DFT results

crystal & symmetry & case & observed & method & remark & result \\
\hline
HfN$_6$Ti$_2$Zr$_3$ & #38 & - & - & MACE-MPA-0 (machine-learned potential) & - & E$_{form}$ -1.72 eV atom⁻¹ \\
FeNiPtRe & #47 & - & - & SevenNet-l3i5 (machine-learned potential) & not the ground state; doubtful: it relaxed to a cell whose proportions differ from the given one's by over 8%; without LO-TO splitting & ω$_{max}$(Γ) 253 cm-1 \\
Al$_3$C$_4$Ta$_2$ & #194 & - & - & PET-OMAD-S (machine-learned potential) & - & arithmetic mean of the Voigt and Reuss shear moduli 145.5 GPa; Hill-averaged Young's modulus 355.8 GPa; second-order elastic constant C$_{11}$ 410.4 GPa; second-order elastic constant C$_{12}$ 151.5 GPa; second-order elastic constant C$_{13}$ 113.9 GPa; second-order elastic constant C$_{33}$ 356.0 GPa \\
CuRu3Al2 & P-3m1 & - & - & DFT-PBEsol & - & theoretical band gap E$_g$ 0.00 eV \\
titanium (Ti) & #191 & - & Ti (P63/mmc): band gap 0 eV (a metal, no gap) & DFT (r2SCAN) & - & theoretical band gap E$_g$ 0.00 eV \\
15R-zinc sulfide & #160 & started as R3m (form 2) & ZnS (β, F-43m): band gap 3.6 eV (0 K) & hybrid DFT (HSE06) & - & theoretical band gap E$_g$ 3.27 eV \\
TiSi2GeO8 & P-1 & at 12 GPa & - & DFT (r2SCAN) & - & direction-averaged hole mass m$_h$ (harmonic mean) 1.419 mₑ \\
ClI$_2$PbTl & #123 & at 3 GPa & - & PW91 & - & theoretical lowest direct bandgap 0.664 eV \\